Q: What does r2SCAN with HSE06 band edges give for a Va$_\text{Ru}$ center in TaRuAs [F-43m]?
A: The (2+/+) double donor level above the valence band is 1.04 eV and the (2+/+) double donor level below the conduction band is 0.29 eV.

Q: What does hybrid DFT (HSE06) give for a F$_\text{Se}$ center in Ga$_2$SiSe [I-42d]?
A: The (+/-) transition level above the valence band is 1.08 eV and the (+/-) transition level below the conduction band is 0.67 eV.